Calculated properties

Formula & Space group & Case & Functional & Remark & Result \\
\hline
ordered Rb0.5K0.5Cl & Fm-3m & - & DFT (r2SCAN) & - & hole mass (harmonic mean over directions) 1.473 m_e \\
FePtCu2 & P4mm & - & r2SCAN+SOC & - & density of states within about 0.2 eV of the Fermi level 0.496 states/eV per atom; largest spin moment on one atom 3.133 μB; largest orbital moment on one atom, in size 0.064 μB \\
Mg3Zn3S5Se & P3m1 & - & DFT (r2SCAN) & without LO-TO splitting & top optical phonon 407 cm-1 \\
Na3AuTe2 & R-3c & - & PET-OMat-S (machine-learned potential) & without LO-TO splitting & top optical phonon 191 cm-1 \\
Mg3BN3 & P6_3/m & at p = 12 GPa & r2SCAN+D3(BJ) & - & calculated smallest direct gap 3.515 eV \\
ordered MgSe0.5Te0.5 & I-42d & +1.5% equibiaxial strain in (100) & DFT (PBEsol) & - & calculated smallest direct gap 2.238 eV \\
LaScIn2O6 & R-3 & uniaxial [11-20] strain of +1.6% & DFT (PBEsol) & without LO-TO splitting & top optical phonon 576 cm-1 \\
CaTl2GeSe4 & I-42m & - & PBE0-1/3 & - & elastic constant C11 40.43 GPa; elastic constant C12 10.44 GPa; elastic constant C13 15.75 GPa; elastic constant C33 66.71 GPa; elastic constant C44 -2.86 GPa \\
MgNbCuNi & F-43m & fixed MgNbIrNi cell & DFT (PBEsol) & - & density of states within about 0.2 eV of the Fermi level 0.489 states/eV per atom; mean Fermi velocity 2.716 10⁵ m/s; largest spin moment on one atom 0.000 μB; Drude plasma energy (mean over directions) 2.306 eV; resistivity times mean free path, ρλ (mean over directions) 26.89 10⁻¹⁶ Ω m² \\
YPd2P2 & P4/mmm & - & LAK & - & volume 17.2 Å³/atom \\
SrLa2Hg3 & P4/mmm & +1.5% shear deformation between [100] and [001] & DFT (PBEsol) & - & lowest optical phonon at the zone centre (negative if imaginary) 40.23 cm⁻¹ \\
ScAsO4 & P2/c & - & r2SCAN0 & - & calculated band gap 5.74 eV \\